Relaxed structures from a DFT study of the Al vacancy at the perfect basal screw dislocation in AlN (P63mc)

They can include metastable forms and reference structures, such as a clean host or a free molecule. Learned potentials proposed many of the starting structures, and made any amorphous part.

The defect in the dipole's cell (Al287N288, charge -1), relaxed in r2SCAN:
575
Lattice="16.2484 -14.9327 1.5532 16.1962 14.9327 -1.5536 0 0 12.4276" pbc="T T T"
N 22.723 7.152 -0.694
Al 10.128 7.759 -0.586
Al 20.937 7.744 -0.48
N 20.936 9.652 -0.465
Al 11.922 10.251 -0.458
Al 11.94 5.283 -0.367
N 11.926 7.178 -0.428
N 17.318 7.185 -0.352
N 15.525 9.666 -0.367
Al 17.322 10.249 -0.365
N 20.915 4.716 -0.316
Al 17.323 5.289 -0.253
Al 15.525 7.77 -0.349
N 17.317 12.146 -0.309
Al 15.523 12.737 -0.292
N 25.461 2.188 -0.178
N 15.528 4.694 -0.249
N 11.918 2.192 -0.13
Al 15.504 2.795 -0.07
Al 20.844 2.829 -0.083
N 17.273 2.201 -0.011
Al 29.11 2.799 0.044
N 15.541 -0.295 0.168
Al 11.951 0.29 0.18
Al 17.33 0.303 0.179
N 3.777 2.19 0.162
N 17.345 -2.784 0.344
Al 15.556 -2.19 0.295
N 20.964 -0.284 0.312
N 11.963 -2.79 0.359
N 10.192 -0.309 0.356
Al 10.174 -2.195 0.493
Al 20.963 -2.18 0.467
Al 22.747 0.41 0.466
Al 7.442 2.781 0.515
Al 25.422 5.291 0.499
N 10.175 -5.26 0.587
N 7.441 4.676 0.584
Al 22.758 -4.685 0.676
N 22.744 -2.798 0.693
Al 23.649 7.758 0.821
N 26.38 -5.28 0.941
Al 6.535 -4.689 0.905
N 6.52 -2.785 0.94
Al 26.377 -2.178 1.027
N 23.68 4.765 1.003
Al 9.225 5.267 0.965
N 9.214 7.164 0.952
N 26.398 -0.282 1.121
N 20.008 7.195 1.102
Al 12.83 7.772 1.132
N 12.828 9.666 1.106
Al 20.018 10.249 1.1
N 28.169 -2.787 1.168
Al 4.729 -2.211 1.153
N 12.844 4.69 1.216
Al 20.003 5.298 1.231
N 14.624 7.183 1.208
Al 18.217 7.772 1.191
N 18.22 9.668 1.184
Al 14.622 10.255 1.185
N 14.617 12.152 1.247
Al 6.479 0.314 1.286
Al 28.17 0.303 1.304
N 9.173 2.184 1.254
N 18.215 4.7 1.314
Al 14.635 5.285 1.289
Al 18.219 12.734 1.252
N 4.718 -0.312 1.35
N 31.774 -0.299 1.387
Al 1.117 0.294 1.425
Al 12.831 2.795 1.411
N 14.612 2.2 1.501
N 19.982 2.22 1.535
N 28.155 2.204 1.533
Al 18.204 2.796 1.505
Al 26.351 2.807 1.474
N 14.689 -12.743 1.594
Al 18.249 -12.142 1.662
N 12.864 -0.297 1.75
Al 14.645 0.299 1.701
N 12.913 -10.237 1.816
N 18.267 -10.244 1.811
Al 14.691 -9.644 1.793
N 18.249 -0.289 1.753
Al 20.051 0.321 1.824
Al 4.683 2.798 1.76
Al 20.054 -9.647 1.919
N 14.675 -7.749 1.886
Al 12.882 -7.153 1.939
Al 18.262 -7.163 1.929
N 18.262 -5.271 1.939
Al 14.668 -4.674 1.914
N 14.658 -2.782 1.86
Al 12.867 -2.192 1.888
Al 18.259 -2.186 1.888
Al 9.219 0.268 1.903
N 6.433 2.165 1.928
N 20.054 -7.757 2.028
N 12.876 -5.262 1.976
Al 20.058 -4.679 2.031
N 20.044 -2.79 2.005
N 26.409 4.698 1.953
N 9.26 -7.728 2.091
N 9.238 -2.773 2.086
N 23.691 -0.271 2.126
Al 6.507 5.263 2.127
N 23.676 -5.278 2.247
Al 9.251 -4.675 2.156
Al 23.661 -2.159 2.247
Al 23.67 -7.174 2.258
N 7.462 -5.262 2.43
Al 22.686 5.4 2.445
N 22.701 7.27 2.416
Al 25.464 -4.671 2.473
N 25.455 -2.773 2.545
Al 7.452 -2.199 2.483
Al 10.126 7.767 2.519
N 10.156 4.679 2.566
Al 20.907 7.795 2.634
N 20.923 9.687 2.646
Al 11.918 10.26 2.648
N 3.814 -2.787 2.705
Al 29.069 -2.185 2.743
N 7.497 -0.303 2.696
Al 25.431 0.323 2.655
Al 11.941 5.285 2.74
N 11.923 7.181 2.679
N 15.524 9.668 2.74
Al 17.32 10.255 2.746
Al 10.15 2.794 2.796
N 20.925 4.738 2.788
N 17.319 7.184 2.76
Al 15.526 7.772 2.76
N 17.314 12.151 2.8
Al 15.519 12.742 2.814
N 29.072 -0.287 2.859
Al 30.859 0.299 2.949
Al 23.87 3.121 2.93
N 15.535 4.692 2.861
Al 17.328 5.285 2.863
N 2.021 -0.301 2.955
Al 3.804 0.299 2.952
N 11.921 2.193 2.976
N 25.49 2.229 3.042
Al 15.529 2.792 3.035
N 22.492 2.075 3.104
N 17.315 2.202 3.092
Al 20.874 2.818 3.087
Al 29.045 2.8 3.134
N 17.351 -12.741 3.188
Al 15.567 -12.142 3.173
N 15.581 -10.244 3.332
N 15.552 -0.291 3.27
Al 11.954 0.291 3.287
Al 17.345 0.301 3.281
N 3.775 2.19 3.269
Al 11.985 -9.639 3.386
Al 17.367 -9.65 3.372
Al 15.57 -7.16 3.445
N 17.35 -2.783 3.442
Al 15.561 -2.188 3.399
N 20.92 -0.33 3.43
N 20.961 -10.238 3.472
N 17.362 -7.756 3.468
N 11.972 -7.738 3.49
N 15.567 -5.267 3.467
Al 11.971 -4.674 3.535
Al 17.361 -4.676 3.483
N 11.966 -2.785 3.465
N 10.193 -0.306 3.463
Al 20.964 -7.168 3.6
Al 10.179 -7.137 3.624
N 20.969 -5.273 3.599
Al 10.175 -2.192 3.599
Al 20.945 -2.201 3.572
Al 22.698 0.344 3.607
Al 7.443 2.781 3.62
Al 25.491 5.361 3.562
N 10.175 -5.245 3.691
N 7.442 4.676 3.69
N 22.755 -7.772 3.782
Al 22.761 -4.666 3.776
N 22.748 -2.769 3.789
N 23.716 4.749 3.894
Al 23.653 7.795 3.934
N 26.375 -5.268 4.044
Al 6.533 -4.682 4.012
N 6.519 -2.779 4.048
Al 26.363 -2.166 4.133
Al 9.224 5.269 4.069
N 9.212 7.167 4.056
N 26.367 -0.265 4.232
N 20.012 7.192 4.216
Al 12.83 7.773 4.237
N 12.828 9.668 4.209
Al 20.019 10.253 4.219
N 28.159 -2.776 4.273
Al 4.728 -2.211 4.261
N 12.846 4.689 4.322
Al 20.022 5.292 4.346
N 14.624 7.182 4.316
Al 18.221 7.771 4.303
N 18.223 9.668 4.292
Al 14.622 10.256 4.292
Al 6.479 0.313 4.392
Al 28.15 0.309 4.419
N 9.173 2.184 4.359
N 18.232 4.693 4.429
Al 14.638 5.284 4.396
N 14.616 12.153 4.353
Al 18.22 12.736 4.359
N 4.717 -0.312 4.457
N 31.767 -0.293 4.489
Al 1.112 0.296 4.529
Al 12.837 2.794 4.514
N 14.621 2.2 4.601
Al 18.216 2.788 4.639
N 14.646 -12.734 4.693
N 19.981 2.191 4.707
N 28.148 2.209 4.669
Al 26.369 2.836 4.691
Al 18.246 -12.141 4.768
Al 14.649 0.299 4.804
N 12.887 -10.236 4.915
N 18.265 -10.243 4.918
Al 14.674 -9.649 4.895
N 12.867 -0.296 4.855
N 18.228 -0.303 4.867
Al 20.025 0.29 4.936
Al 4.684 2.799 4.865
Al 20.053 -9.646 5.025
N 14.669 -7.752 4.99
Al 12.877 -7.155 5.04
Al 18.259 -7.167 5.034
N 18.256 -5.277 5.045
Al 14.667 -4.676 5.019
N 14.66 -2.782 4.963
Al 12.869 -2.19 4.994
Al 18.25 -2.197 4.996
Al 9.219 0.268 5.01
N 6.434 2.165 5.033
N 20.053 -7.754 5.133
N 12.874 -5.263 5.081
Al 20.053 -4.692 5.137
N 20.033 -2.81 5.113
N 26.401 4.723 5.057
N 9.263 -7.692 5.197
N 9.239 -2.768 5.193
Al 6.508 5.264 5.233
Al 9.255 -4.667 5.265
N 23.656 -0.254 5.286
Al 23.668 -7.17 5.362
N 23.672 -5.27 5.35
Al 23.651 -2.155 5.363
N 7.461 -5.242 5.546
Al 22.749 5.269 5.515
N 22.737 7.172 5.499
Al 25.46 -4.665 5.579
Al 7.452 -2.198 5.591
Al 10.126 7.765 5.623
N 25.447 -2.764 5.655
N 10.155 4.68 5.67
Al 20.941 7.758 5.738
N 3.815 -2.785 5.819
Al 29.067 -2.185 5.849
N 7.495 -0.302 5.804
Al 25.419 0.312 5.793
Al 11.94 5.285 5.844
N 11.923 7.181 5.783
N 15.528 9.665 5.845
N 20.939 9.66 5.751
Al 11.919 10.256 5.754
Al 10.15 2.794 5.9
N 20.972 4.677 5.886
N 17.323 7.179 5.868
Al 15.529 7.769 5.866
Al 17.324 10.25 5.854
N 17.319 12.147 5.907
Al 15.524 12.738 5.919
N 29.069 -0.287 5.964
N 15.538 4.692 5.969
Al 17.336 5.281 5.973
N 2.021 -0.299 6.058
Al 3.805 0.3 6.057
Al 30.859 0.297 6.056
N 11.92 2.191 6.078
Al 15.522 2.792 6.143
N 17.3 2.197 6.207
N 17.341 -12.738 6.29
Al 15.551 -12.143 6.27
N 25.51 2.218 6.252
Al 20.884 2.762 6.268
Al 29.058 2.797 6.253
N 15.571 -10.245 6.434
N 15.542 -0.296 6.379
Al 11.953 0.29 6.392
Al 17.332 0.296 6.393
N 3.776 2.191 6.372
Al 17.36 -9.652 6.476
Al 11.992 -9.634 6.497
Al 15.565 -7.164 6.55
N 17.343 -2.792 6.55
Al 15.556 -2.191 6.507
N 20.893 -0.357 6.541
N 20.961 -10.236 6.577
N 17.357 -7.759 6.574
N 11.974 -7.736 6.598
N 15.562 -5.271 6.573
Al 11.972 -4.675 6.643
Al 17.356 -4.683 6.59
N 11.966 -2.786 6.572
N 10.193 -0.308 6.571
Al 20.963 -7.171 6.707
Al 10.184 -7.131 6.743
N 20.966 -5.278 6.708
Al 10.175 -2.195 6.709
Al 20.929 -2.224 6.679
Al 7.443 2.781 6.726
Al 23.912 2.948 6.728
Al 25.526 5.342 6.686
N 10.176 -5.243 6.801
Al 22.673 0.263 6.812
N 22.451 2.055 6.805
N 7.441 4.677 6.797
N 22.755 -7.772 6.887
Al 22.757 -4.673 6.884
N 22.74 -2.775 6.902
N 23.754 4.749 7.035
Al 23.655 7.736 7.045
N 26.375 -5.271 7.146
Al 6.536 -4.678 7.128
N 6.519 -2.778 7.16
Al 26.366 -2.172 7.247
Al 9.224 5.268 7.175
N 9.213 7.166 7.162
N 20.034 7.161 7.316
Al 12.83 7.77 7.342
N 12.831 9.664 7.313
Al 20.03 10.239 7.323
N 28.162 -2.781 7.38
Al 4.729 -2.207 7.371
N 26.37 -0.277 7.354
N 12.842 4.689 7.427
Al 20.061 5.258 7.449
N 14.624 7.181 7.42
Al 18.237 7.757 7.407
N 18.232 9.657 7.398
Al 14.626 10.251 7.398
Al 6.479 0.314 7.499
Al 28.157 0.296 7.534
N 9.174 2.185 7.465
N 18.247 4.69 7.536
Al 14.633 5.285 7.499
N 14.626 12.146 7.458
Al 18.224 12.73 7.467
N 4.716 -0.31 7.565
N 31.777 -0.297 7.59
Al 1.119 0.295 7.634
Al 12.827 2.794 7.619
N 14.605 2.197 7.704
N 14.654 -12.736 7.802
N 28.184 2.197 7.798
Al 18.191 2.783 7.759
Al 18.247 -12.141 7.868
Al 14.642 0.296 7.913
N 19.931 2.166 7.857
Al 26.415 2.814 7.91
N 12.886 -10.237 8.027
N 18.264 -10.242 8.022
Al 14.675 -9.65 8.003
N 12.862 -0.299 7.963
N 18.209 -0.316 7.978
Al 19.999 0.275 8.046
Al 4.684 2.798 7.971
Al 20.053 -9.647 8.131
N 14.669 -7.754 8.099
Al 18.257 -7.17 8.14
Al 14.666 -4.678 8.127
N 14.657 -2.785 8.072
Al 12.866 -2.193 8.103
Al 18.239 -2.206 8.106
Al 9.219 0.27 8.117
N 6.434 2.166 8.14
N 20.052 -7.755 8.24
Al 12.877 -7.155 8.151
N 12.873 -5.265 8.189
N 18.252 -5.28 8.152
Al 20.048 -4.7 8.247
N 20.024 -2.82 8.225
N 26.419 4.707 8.191
N 9.276 -7.713 8.308
N 9.235 -2.78 8.303
Al 6.507 5.263 8.34
Al 9.251 -4.683 8.377
N 23.669 -0.294 8.425
Al 23.667 -7.174 8.469
N 23.67 -5.275 8.458
Al 23.665 -2.192 8.481
N 7.457 -5.283 8.65
N 22.749 7.115 8.626
Al 25.464 -4.682 8.687
Al 7.453 -2.196 8.701
Al 22.789 5.187 8.731
Al 10.128 7.758 8.731
N 25.454 -2.79 8.763
N 10.154 4.68 8.778
Al 20.956 7.736 8.843
N 3.82 -2.795 8.925
N 7.495 -0.301 8.912
Al 25.425 0.327 8.927
N 11.925 7.179 8.89
N 20.946 9.642 8.855
Al 11.925 10.247 8.861
Al 29.079 -2.197 8.954
Al 10.148 2.795 9.008
N 20.993 4.628 9.008
Al 11.94 5.284 8.952
N 17.321 7.18 8.967
Al 15.528 7.768 8.97
N 15.528 9.663 8.952
Al 17.327 10.245 8.958
N 17.321 12.142 9.012
Al 15.526 12.734 9.028
N 29.097 -0.304 9.063
N 15.529 4.694 9.07
Al 17.328 5.285 9.068
N 2.024 -0.303 9.166
Al 3.807 0.3 9.165
Al 30.879 0.291 9.159
N 11.918 2.191 9.187
Al 15.496 2.794 9.246
N 17.256 2.192 9.306
N 17.356 -12.741 9.394
Al 15.573 -12.143 9.37
N 25.462 2.214 9.404
Al 20.912 2.721 9.378
Al 29.124 2.797 9.35
N 15.578 -10.245 9.539
N 15.533 -0.3 9.489
Al 11.951 0.289 9.5
Al 17.32 0.295 9.502
N 3.779 2.19 9.481
Al 17.365 -9.651 9.583
Al 12.002 -9.635 9.618
Al 15.553 -2.193 9.616
N 20.897 -0.36 9.642
N 20.961 -10.237 9.684
N 17.36 -7.758 9.684
N 11.978 -7.739 9.71
Al 15.568 -7.163 9.657
N 15.563 -5.27 9.681
Al 17.357 -4.683 9.7
N 11.963 -2.79 9.679
N 17.342 -2.792 9.664
N 10.191 -0.311 9.677
Al 20.962 -7.171 9.817
N 20.962 -5.276 9.82
Al 11.968 -4.681 9.752
Al 10.173 -2.198 9.815
Al 20.924 -2.233 9.786
Al 7.442 2.781 9.834
Al 25.489 5.275 9.83
Al 10.18 -7.153 9.865
N 10.174 -5.259 9.913
Al 22.7 0.148 9.95
N 7.441 4.676 9.904
N 22.754 -7.772 9.995
Al 22.756 -4.681 9.994
N 22.738 -2.785 10.015
Al 6.541 -4.691 10.231
N 22.477 1.963 10.245
Al 23.653 7.728 10.16
N 26.381 -5.28 10.254
N 6.522 -2.788 10.264
Al 26.383 -2.196 10.347
N 23.742 4.656 10.294
Al 9.225 5.267 10.284
N 9.215 7.165 10.271
N 26.421 -0.316 10.437
N 20.022 7.164 10.409
N 12.83 9.662 10.425
Al 20.028 10.234 10.424
N 28.178 -2.795 10.485
Al 4.731 -2.212 10.477
N 12.841 4.689 10.534
Al 20.033 5.267 10.538
N 14.624 7.182 10.527
Al 12.83 7.769 10.451
Al 18.23 7.758 10.509
N 18.229 9.657 10.504
Al 14.625 10.25 10.505
Al 6.479 0.314 10.607
Al 28.194 0.276 10.627
N 9.174 2.184 10.573
N 18.22 4.701 10.631
Al 14.633 5.285 10.606
N 14.626 12.144 10.567
Al 18.224 12.729 10.573
N 4.718 -0.314 10.672
N 31.78 -0.301 10.702
Al 1.122 0.292 10.744
Al 12.824 2.794 10.73
N 14.602 2.199 10.818
Al 18.147 2.799 10.833
Al 24.017 2.788 10.812
N 14.699 -12.743 10.904
N 19.868 2.191 10.893
N 28.277 2.174 10.876
Al 26.55 2.799 10.907
Al 18.249 -12.142 10.978
Al 14.639 0.297 11.022
N 12.908 -10.239 11.136
N 18.266 -10.244 11.129
Al 14.69 -9.646 11.112
N 12.86 -0.3 11.071
N 18.218 -0.308 11.083
Al 20.005 0.309 11.145
Al 4.684 2.798 11.08
Al 20.054 -9.648 11.238
N 14.675 -7.751 11.208
Al 18.26 -7.165 11.249
Al 14.667 -4.676 11.235
N 14.657 -2.784 11.181
Al 12.865 -2.194 11.21
Al 18.245 -2.197 11.215
Al 9.218 0.269 11.223
N 6.434 2.165 11.248
N 20.052 -7.758 11.348
Al 12.883 -7.153 11.259
N 12.875 -5.264 11.295
N 18.258 -5.273 11.262
N 20.035 -2.796 11.347
N 26.451 4.689 11.304
N 9.265 -7.753 11.422
Al 20.054 -4.685 11.363
N 9.236 -2.781 11.41
Al 6.508 5.263 11.448
Al 9.25 -4.684 11.484
N 23.732 -0.356 11.504
Al 23.669 -7.177 11.577
N 23.675 -5.278 11.565
Al 23.682 -2.22 11.602
N 7.46 -5.287 11.754
Al 25.472 -4.691 11.796
Al 7.453 -2.198 11.806
N 25.474 -2.803 11.871
N 22.522 2.153 11.9
N 10.155 4.679 11.886
Al 22.743 5.213 11.878
N 3.819 -2.798 12.028
N 7.496 -0.303 12.017
Al 25.477 0.297 11.973
Al 29.078 -2.2 12.065
Al 10.148 2.794 12.117
N 29.094 -0.307 12.182
N 2.024 -0.304 12.276
Al 3.806 0.3 12.273
Al 30.875 0.291 12.27
N 17.36 -12.743 12.506
Al 15.578 -12.145 12.488
N 15.584 -10.245 12.65
Al 12.012 -9.626 12.725
Al 17.37 -9.65 12.692
N 20.961 -10.237 12.792
N 17.363 -7.756 12.791
N 11.983 -7.733 12.814
Al 15.572 -7.159 12.766
N 15.566 -5.267 12.788
Al 17.359 -4.675 12.808
Al 20.963 -7.173 12.923
N 20.966 -5.282 12.924
Al 11.969 -4.681 12.858
Al 10.179 -7.16 12.963
N 22.756 -7.773 13.103
